Simulation summary

AlHf4Pd (I422) | r2SCAN meta-GGA | L*: 80 | CIELAB a*: 1 | b* (CIELAB color): 6 | colour coordinate C* (CIELAB): 6
H8Hg2NaRb3 (P-3m1) | HSE06 hybrid DFT | calculated band-gap energy: 4.14 eV
Cu4In2Ti3 (P-3m1) | r2SCAN meta-GGA | saturation magnetization: 0.15 T | degree of spin polarisation at the Fermi energy: -11 %
Ag2Mg (Cmcm) | r2SCAN meta-GGA | Vzz(Mg): -0.06 ×10²¹ V/m² | EFG asymmetry parameter η at the Mg site: 0.27 | unsigned quadrupole coupling constant (QCC) of Mg: 0.287 MHz | Mg NQR frequency ν_NQR (highest line): 0.085 MHz
Ge6Lu4Os7 (Im-3m) | r2SCAN meta-GGA | nearest-neighbour bond length d(Os–Ge): 2.55 angstrom | nearest-neighbour bond length d(Lu–Os): 2.92 angstrom
Cs2SiTe4 (C2/m) | r2SCAN+rVV10 | electron band mass: 0.89 m_e
SrMnRuGe2 (I-4m2) | r2SCAN meta-GGA | total magnetic moment per atom: 0.58 μ_B/atom
Ga4IrRh3 (P4/mmm) | r2SCAN meta-GGA | volume: 13.6 Å^3/atom